Crystal  Symmetry  Functional  Magnetization M [Bohr magnetons per atom]
Ga₃NaSi₂N₆  P31m, trigonal  DFT-r2SCAN  0.00
ZrScY₂O₅N  P2₁, monoclinic  DFT-r2SCAN  0.00